First-principles data

r2SCAN run on Mg2ZnO3 [Immm] finished: ΔHf = -2.50 eV/atom
r2SCAN run on CuGa [P4/mmm] finished: volumetric mass density = 8.25 g/cm^3, energy relative to competing phases = 113 meV per atom, E_coh per atom = 3.36 eV/atom, total density of states (TDOS) at EF = 0.30 per eV per atom
the learned potential PET-MAD (on structures that it relaxed and DFT didn't) run on Na3PO4 [R3c], ion: Na, by: vacancy finished: Na vacancy migration barrier from a machine-learned potential = 0.03 eV, Na vacancy migration barrier for 3D diffusion (machine-learning potential) = 0.43 eV
LDA against the same mixture run on Al3Ba [Cmcm], compare: mixture finished: energy above the competing phase assemblage in the local-density approximation = 34 meV per atom